Computed values

When Rh on C's site in 4H-SiC in P63mc (4H polytype, quasi-cubic (k) C site, charge -1, Rh relaxed off the site) is calculated with r²SCAN, the smallest eigenvalue of the on-site force-constant matrix of Rh is 20.1 eV/Å², the on-site force constant of Rh along the intermediate principal axis is 20.6 eV/Å² and the on-site spring constant k_max of rhodium in the direction of greatest stiffness is 28.3 eV/Å².